When Ta3Ru4Ti in I4/mmm, #139 is calculated with DFT-HSE06, the bulk modulus is 270 GPa.